Calculated properties

formula; method; remark; computed band gap Eg of the bottom layer [eV]; computed band gap Eg of the top layer [eV]
WSSe on Mo0.75W0.25S2; HSE06 with r2SCAN's spin-orbit shift; -; 2.06; 1.90
HfS2 on MoSSe; HSE06 with r2SCAN's spin-orbit shift; -; 1.94; 2.01
WS2 on PtSSe; HSE06 with r2SCAN's spin-orbit shift; -; 2.11; 2.04
vertical PtTeS/PtTe2 heterostructure of monolayers; HSE06 with r2SCAN's spin-orbit shift; unreliable, as it has next to no gap; 0.646; 1.23
MoO3 on MoSi2N4; HSE06 with r2SCAN's spin-orbit shift; unreliable, as it has next to no gap; 2.40; 3.04
vertical ZrSSe/PtSSe heterostructure of monolayers; HSE06 with r2SCAN's spin-orbit shift; -; 2.11; 1.38
ZrS2 on GeS; HSE06 with r2SCAN's spin-orbit shift; -; 2.38; 1.98
MoO3 on MgAl2S4; HSE06 with r2SCAN's spin-orbit shift; unreliable, as it has next to no gap; 3.02; 3.04